First-principles data

At the r2SCAN+D3(BJ) level, 6R-TaSe2 (space group R3m) (+0.5% uniaxial strain along [11-20]) shows an average Poisson strain of -0.105 %.
At the SevenNet-0 (machine-learned potential) level, MgLiAsO₄ (space group I4̄) (remark: without LO-TO splitting) shows a highest phonon wavenumber at q = 0 (without LO–TO splitting) of 782 1/cm.
According to DFT (PBEsol), Sc₈TeS₃ (space group I4mm) has a D(E) averaged from about 0.4 eV below to about 0.4 eV above EF of 0.885 states/eV per atom.
According to r2SCAN+rVV10, As₄Se₂S₃ (space group C2/c) (-3.6% [100] uniaxial strain, lateral dimensions fixed) has a me* of 0.53 m₀.
According to DFT (PBEsol), Ag2SnGeSi2P6 (space group P1) (P1 order with 71% unlike pairs) has a V/N of 21 Å³ per atom.
According to r2SCAN meta-GGA, Al₄Pd₅Y (space group P4/mmm) (under uniaxial strain of +0.75% in the [100] direction) (remark: doubtful) has a D(E) averaged from about 0.2 eV below to about 0.2 eV above EF of 0.369 states/eV per atom.
At the DFT-LDA level, Ca₃SeTe₂ (space group P3̄m1) shows a me* of 0.37 m₀.
At the GFN1-xTB (tight binding) level, cobalt disilicide (space group C2/m) shows an energy per atom referenced to the I4/mcm structure of -25.99 meV/atom.
According to HSE06 hybrid DFT, Al₄Pt₂W₂Nb (space group C222) (at 4 GPa) has a V/N of 15 Å³ per atom.
At the DFT (PBEsol) level, Na2PtS2 (space group Immm) shows a calculated band-gap energy of 0.6 eV.
According to r2SCAN meta-GGA, Cr₂MnB₄ (space group Immm) has a D(E) averaged from about 0.2 eV below to about 0.2 eV above EF of 0.500 states/eV per atom, a spin polarization P close to the Fermi level of 21.50 % and a largest atomic spin magnetic moment of 2.525 μB.
At the r2SCAN meta-GGA level, AgCsC₂ (space group P4₂/mmc) shows an onset energy of strong light absorption (abs. coeff. 10/μm) of 3.169 eV, a reflectance at 589 nm of 10.87 %, a RI at 589 nm of 1.984, a k at 589 nm of 0.000, a RI at 193 nm of 1.705 and a k at 193 nm of 0.500.